DFT results

At the r2SCAN level, YSnTe (P4/nmm) shows a net spin moment of 0.00 μB/atom.

At the PBEsol level, NaCu₂P₂ (I4/mmm) shows a logarithmically averaged phonon energy ħω_log of 18.8 meV and an electron–phonon coupling constant times mean square phonon energy of 131 meV².

At the r2SCAN level, Mo₅Ge₃C (P6₃/mcm) shows a net spin moment of 0.00 μB/atom.

According to a learned potential, harmonic, on a structure that the potential relaxed and DFT didn't, Rb₃AgPdO₄ (Cmcm) has a MLIP-predicted lowest ω_opt(Γ) (< 0 if imaginary) of 17 cm^-1, a MLIP highest zone-center phonon frequency without the non-analytical correction of 614 cm^-1, a minimum phonon frequency over cell-doubling q-points with a machine-learned interatomic potential (negative values denote imaginary frequencies) of 17 cm^-1, a largest imaginary phonon frequency from a machine-learning potential (given as negative, 0 if none) of 0 cm^-1, a highest phonon frequency from a machine-learned interatomic potential of 634 cm^-1 and a mean phonon frequency ⟨ω⟩ (MLIP) of 252 cm^-1.

According to r2SCAN, TaCuB₄ (Amm2) has a V/N of 9.6 Å^3/atom.

At the r2SCAN level, CdSnTeO₆ (P312) shows a V/N of 12.9 Å^3/atom.

At the r2SCAN level, BaB₂O₃F₂ (C2) shows an enthalpy of formation of -3.15 eV/atom.

According to r2SCAN+rVV10, KZnPS₄ (I222) has a calculated Eg^dir of 2.80 eV.

At the PBEsol, at 300 K with vibrations level, KW₂O₆ (P4/mmm) shows a finite-temperature volume V at 300 K (DFT-PBEsol, vibrations included) of 12.84 Å^3/atom.

According to PBEsol, NiSiSe (Pca21) has an enthalpy of formation of -0.40 eV/atom.

According to r2SCAN, NaSbTe2 (Fd-3m) has a net spin moment of 0.00 μB/atom.

At the r2SCAN level, YNi₂B₂C (I4/mmm) shows a net spin moment of 0.00 μB/atom.

At the r2SCAN+rVV10 level, TlLaO2 (R-3m) shows a V/N of 19.0 Å^3/atom.

According to r2SCAN, BaAg₂Bi₂ (I4/mmm) has an enthalpy of formation of -0.46 eV/atom.

At the r2SCAN level, Ca3Rh2Cd4 (P-62m) shows a net spin moment of 0.00 μB/atom.

At the the Bethe-Salpeter equation (on r2SCAN's bands) level, CsRbLi₆S₄ (Cm) (gap: G0W0) shows a S1 exciton binding energy (BSE) of 0.561 eV, an energy of the first non-dark singlet exciton relative to the lowest singlet of 0.000 meV and an E(S1) − E(T1) of 106.1 meV.

According to r2SCAN+D4, ICl₃ (P1̄) has a lowest optical phonon frequency of 42 cm^-1, a frequency of the highest optical mode at the Γ point (LO–TO splitting included) of 345 cm^-1, a total hyperbolic bandwidth of 99 cm^-1 and a lowest polar phonon frequency of 188 cm^-1.

According to r2SCAN, Zn₂GaTaN₄ (I4̄) (temperature: 300) has a κL,c(300 K) from DFT (r2SCAN) + phonon BTE of 47.58 W/(m·K).

According to r2SCAN+rVV10, NaBe₄P₃ (P3̄m1) has a lowest optical phonon frequency of 103 cm^-1, a frequency of the highest optical mode at the Γ point (LO–TO splitting included) of 743 cm^-1 and a frequency of Na vibrating in phase with its periodic images of 175 cm^-1.

According to the Bethe-Salpeter equation (on r2SCAN's bands), Cs2TiO3 (Cmce) (gap: G0W0) has a S1 exciton binding energy (BSE) of 1.870 eV, an energy of the first non-dark singlet exciton relative to the lowest singlet of 0.000 meV and an E(S1) − E(T1) of 183.2 meV.

According to r2SCAN+rVV10, RbY2CuS4 (Cmcm) has a mh* along the heaviest direction of 4.87 mₑ, an energy separation between the highest and second-highest valence bands at the VBM k-point of 0.13 eV, a minimum CB to CB+1 separation ΔE_min around the CBM of 0.00 eV, a minimum energy spacing between the highest and second-highest valence bands near the band edge of 0.06 eV, a max(⟨me*⟩, ⟨mh*⟩) of 0.99 mₑ and a contrast in directionality between electrons and holes of 7.0.

According to r2SCAN, V₇CrB₈P₄ (P6̄m2) has a r2SCAN square-wire resistivity ρ (w = 8 nm, T = 300 K) of 25.6 μΩ·cm.

According to r2SCAN+rVV10, BaSrMg2S4 (Cm) has a V/N of 24.8 Å^3/atom.

According to r2SCAN, Ca2Pd2Al (C2/c) has a V/N of 21.7 Å^3/atom.

According to r2SCAN, half-Heusler MgCuSn has an intraband plasma energy at the r2SCAN level of 7.12 eV, a r2SCAN square-wire resistivity ρ (w = 8 nm, T = 300 K) of 16.8 μΩ·cm, a phonon-limited resistivity at 77 K from the Ziman formula (r2SCAN) of 0.91 μΩ·cm, a phonon-limited (1/ρ)(dρ/dT) at T = 300 K of 0.36 % per K, a τ_Drude (300 K, r2SCAN) of 16.6 fs and a resistivity ratio of the least conductive to the most conductive direction at the r2SCAN level of 1.

According to r2SCAN's bands fitted to HSE06's (with spin-orbit coupling), NaScS2 (Fd-3m) (temperature: 300, bands: hse06, carriers: holes, doping: 19) has an input bandgap (HSE06+SOC) of 2.55 eV.

Experimentally, SrCO3 (strontianite, Pnma) has a density of 3.785 g/cm³ (X-ray density from cell). According to r2SCAN, SrCO₃ (Ama2) has a density of 3.50 g/cc and an energy of cohesion of 5.97 eV/atom.

At the r2SCAN level, Y₂(SO₄)₃ (C222) shows a net spin moment of 0.00 μB/atom.

According to HSE06, BaICl (Pnma) has a calculated electronic band gap of 4.66 eV.

At the PBEsol level, RhAuZn₂ (P4/mmm) shows a room-temperature resistivity of 7.1 μΩ·cm.

According to r2SCAN+rVV10, CsHSO₄ (P2₁/m) has a polar well depth of 0.0 meV atom⁻¹ and a polarization switching barrier of 0.0 meV atom⁻¹.

At the r2SCAN level, MgNi4Be3 (P4/mmm) shows a V/N of 9.8 Å^3/atom.